With r2SCAN+rVV10, we obtain for the (01-12) surface plane of CsAuIn2S4 (space group P-3m1) a surface energy σ of 0.33 J/m^2.